Computed values

When a neutral F vacancy (next to 2 Co) in CoF$_6$FeNa$_2$ (C2/m) (30-atom supercell) is calculated with DFT (LDA), the max. displacement of host atoms is 0.314 Å.
We ran DFT (PBE) on the neutral S self-interstitial in Ni$_3$S$_4$ (trinickel tetrasulfide) (Fd-3m) (28-atom supercell) and found that its max. displacement of host atoms is 0.901 Å.
We ran rev-vdW-DF2 on the neutral N self-interstitial in BN (boron nitride) (P-6m2) (36-atom supercell) and found that its max. displacement of host atoms is 0.757 Å.
We ran PBE+D3(BJ) on a neutral Mo interstitial in TaWMo2Se8 (Pmm2) (24-atom cell) and found that its max. displacement of host atoms is 0.226 Å.
We ran DFT (r2SCAN) on the neutral Al self-interstitial in AlInN$_2$ (R3m) (28-atom supercell) and found that its max. displacement of host atoms is 0.466 Å.
We ran DFT (PBE) on a neutral H interstitial in NaLiC2 (C2) (24-atom cell) and found that its max. displacement of host atoms is 0.386 Å.
We ran DFT (r2SCAN) on a neutral interstitial Li atom in zinc blende germanium carbide (32-atom supercell) and found that its max. displacement of host atoms is 0.079 Å.
When a neutral interstitial B atom in HfN$_2$Ti (P-6m2) (36-atom supercell) is calculated with DFT (PBEsol), the max. displacement of host atoms is 0.577 Å.
We ran DFT (PBE) on the neutral O self-interstitial in α-tellurium(IV) oxide (P4$_1$2$_1$2) (24-atom supercell) and found that its max. displacement of host atoms is 0.329 Å.
When a neutral interstitial H atom in HfSiO$_4$ (hafnium(IV) silicate) (Cmmm) (24-atom supercell) is calculated with DFT (PBEsol), the max. displacement of host atoms is 0.340 Å.
We ran DFT (PBEsol) on a neutral interstitial O atom in Cl$_6$LaY (P-6) (24-atom supercell) and found that its max. displacement of host atoms is 0.836 Å.
When the neutral C self-interstitial in CNNb$_2$ (R-3m) (28-atom supercell) is calculated with DFT (PBEsol), the max. displacement of host atoms is 1.106 Å.
When a neutral Ga interstitial in InGaSSe (P-6m2) (32-atom cell) is calculated with PBE+D3(BJ), the max. displacement of host atoms is 0.246 Å.
When the neutral P self-interstitial in WP (tungsten monophosphide) (P-6m2) (36-atom supercell) is calculated with DFT (PBEsol), the max. displacement of host atoms is 0.344 Å.
When a neutral interstitial H atom in Ir$_2$O$_8$TiW (Immm) (24-atom supercell) is calculated with DFT (r2SCAN), the max. displacement of host atoms is 0.300 Å.
When the neutral C self-interstitial in CIY (C2/m) (24-atom supercell) is calculated with PBE+D3(BJ), the max. displacement of host atoms is 0.726 Å.
When a neutral O interstitial in Te (C2) (under -2% of biaxial strain in the (11-20) plane, 24-atom cell) is calculated with PBE+D3(BJ), the max. displacement of host atoms is 0.450 Å.
We ran DFT (r2SCAN) on a neutral interstitial B atom in HfN$_3$TiZr (P3m1) (24-atom supercell) and found that its max. displacement of host atoms is 0.598 Å.
When a neutral H interstitial in Re2RuPtSi2 (Pmn21) (24-atom cell) is calculated with DFT (PBEsol), the max. displacement of host atoms is 0.098 Å.
We ran DFT (PBEsol) on a neutral interstitial Cu atom in Ag$_2$CsI$_3$ (Cmcm) (24-atom supercell) and found that its max. displacement of host atoms is 1.441 Å.
When a neutral Al interstitial in Ga5AlN6 (P31m) (36-atom cell) is calculated with DFT (PBE), the max. displacement of host atoms is 1.184 Å.
We ran DFT (PBE) on a neutral O interstitial in Y2PtZn (P4/mmm) (32-atom cell) and found that its max. displacement of host atoms is 0.365 Å.
We ran DFT (PBEsol) on a neutral interstitial H atom in rutile ruthenia (24-atom supercell) and found that its max. displacement of host atoms is 0.266 Å.
We ran DFT (r2SCAN) on the neutral H self-interstitial in tetragonal hafnium(II) hydride (48-atom supercell) and found that its max. displacement of host atoms is 0.042 Å.